Task: estimate the DFT-HSE06 result for the ZnNiO<sub>2</sub> (10-11) surface (R-3m, rhombohedral) (terminated by a half-occupied layer of Zn, with O beneath, from the bulk band edges).
Answer: ionisation energy 5.27 eV

Q: What does DFT-HSE06 give for Y substituting for Hf complexed with a vacancy on the O sublattice in HfSiO<sub>4</sub> (I4<sub>1</sub>/amd, tetragonal)?
A: The binding energy E<sub>b</sub> ((Y<sub>Hf</sub>–V<sub>O</sub>)<sup>+1</sup> from Y<sub>Hf</sub><sup>-1</sup> + V<sub>O</sub><sup>+2</sup>, energy released on pairing) is 0.98 eV, the binding energy E<sub>b</sub> ((Y<sub>Hf</sub>–V<sub>O</sub>)<sup>-1</sup> from Y<sub>Hf</sub><sup>-1</sup> + V<sub>O</sub><sup>0</sup>, energy released on pairing) is 0.34 eV, the binding energy E<sub>b</sub> ((Y<sub>Hf</sub>–V<sub>O</sub>)<sup>-2</sup> from Y<sub>Hf</sub><sup>-1</sup> + V<sub>O</sub><sup>-1</sup>, energy released on pairing) is -0.18 eV and the binding energy E<sub>b</sub> ((Y<sub>Hf</sub>–V<sub>O</sub>)<sup>-3</sup> from Y<sub>Hf</sub><sup>-1</sup> + V<sub>O</sub><sup>-2</sup>, energy released on pairing) is -0.98 eV.